{"compound": "(100) Tl2RbF7 surface", "space_group": "Cmmm", "system": "6.9 Å thick film", "method": "r²SCAN", "VBM depth below vacuum [eV]": 8.97}
{"compound": "AmI2 (americium(II) iodide)", "space_group": "P21/c", "system": "(001) slab, 7.6 Å thick film", "method": "r2SCAN+SOC", "VBM depth below vacuum [eV]": 4.05}
{"compound": "(010) HgTl2Se2 surface", "space_group": "Pbam", "system": "17.1 Å thick film", "method": "PBEsol", "VBM depth below vacuum [eV]": 5.08}
{"compound": "(11-20) IrLiCs2Br6 surface", "space_group": "P-3m1", "system": "11.2 Å thick film", "method": "PBEsol", "VBM depth below vacuum [eV]": 5.10}
{"compound": "(101) ThCr2Si2-type Ru2BaAs2 surface", "space_group": "I4/mmm", "system": "3.9 Å thick film", "method": "r²SCAN", "VBM depth below vacuum [eV]": 4.31}
{"compound": "(110) ordered AgCl0.5Br0.5 surface", "space_group": "I-42d", "system": "10.6 Å thick film", "method": "HSEsol", "VBM depth below vacuum [eV]": 7.26}
{"compound": "BeO", "space_group": "P63/m", "system": "(0001) surface, 4.1 Å film", "method": "r²SCAN", "VBM depth below vacuum [eV]": 7.47}
{"compound": "ZrS2", "system": "V substituting for Zr in a sheet, 6.25% V", "method": "HSE06", "remark": "doubtful", "VBM depth below vacuum [eV]": 7.03}
{"compound": "AgHg2BSe4", "space_group": "I-4", "system": "(100) surface, 8.6 Å film", "method": "HSE12", "VBM depth below vacuum [eV]": 5.56}
{"compound": "ordered MoSe1.5Te0.5", "space_group": "P2/m", "system": "two-dimensional crystal, 3 layers thick", "method": "HSE06+D3", "remark": "doubtful", "VBM depth below vacuum [eV]": 5.51}
{"compound": "(010) TlAg2AsS4 surface", "space_group": "I222", "system": "10.1 Å thick film", "method": "rSCAN", "VBM depth below vacuum [eV]": 5.46}
{"compound": "(11-20) Al2B2P3As surface", "space_group": "P3m1", "system": "5.3 Å thick film", "method": "r²SCAN", "VBM depth below vacuum [eV]": 5.10}
{"compound": "(100) ordered Sr0.5Ca0.5Te2 surface", "space_group": "P4/nbm", "system": "6.8 Å thick film", "method": "sX-LDA", "VBM depth below vacuum [eV]": 5.76}
{"compound": "(11-20) Hg2Cd3SeTe4 surface", "space_group": "R3m", "system": "9.1 Å thick film", "method": "r2SCAN+D3(BJ)-ATM", "VBM depth below vacuum [eV]": 5.42}
{"compound": "(11-20) Cd2RaAs2 surface", "space_group": "P-3m1", "system": "4.5 Å thick film", "method": "r²SCAN", "VBM depth below vacuum [eV]": 3.93}
{"compound": "(110) ZrMgN2 surface", "space_group": "I41/amd", "system": "11.0 Å thick film", "method": "HISS", "VBM depth below vacuum [eV]": 4.70}
{"compound": "LiInI4O12", "system": "Sn substituting for I (site 2 of 2) in a sheet, 1 in 8", "method": "PBEsol", "remark": "doubtful", "VBM depth below vacuum [eV]": 6.84}
{"compound": "(11-20) LuLi2KSb2 surface", "space_group": "P-3m1", "system": "9.2 Å thick film", "method": "HSE06", "VBM depth below vacuum [eV]": 3.73}
{"compound": "Pb3S2I2", "system": "thin film exposing the (110) face, approximately 12 Å thick, indexed in the ordered unit cell, with Sr on the outermost Pb sites", "method": "r²SCAN", "VBM depth below vacuum [eV]": 5.85}
{"compound": "(010) ordered Mg0.5Zn0.5S surface", "space_group": "Pnma", "system": "3.7 Å thick film", "method": "HISS", "remark": "doubtful: the cells may differ in a second way, such as a distortion that only some of them made, so their differences needn't come from the stated change", "VBM depth below vacuum [eV]": 7.56}
{"compound": "(100) ZnCu2Sr2O2S2 surface", "space_group": "I4/mmm", "system": "7.9 Å thick film", "method": "HSE06", "VBM depth below vacuum [eV]": 4.74}
{"compound": "(11-20) IrKS2 surface", "space_group": "R-3m", "system": "7.4 Å thick film", "method": "HSEsol", "VBM depth below vacuum [eV]": 4.19}
{"compound": "ordered HfSe1.2Te0.8", "space_group": "Cm", "system": "two-dimensional crystal, 2 layers thick", "method": "HSE12s", "remark": "doubtful: this k-mesh is coarse for a metal", "VBM depth below vacuum [eV]": 5.23}
{"compound": "Ba2In2O5 (barium indate)", "space_group": "C2/m", "system": "(001) slab, 11.9 Å thick film", "method": "HSE06", "VBM depth below vacuum [eV]": 5.66}